InGaSnO$_{5}$ in P2/m, monoclinic by DFT (r2SCAN) => static dielectric constant 9.8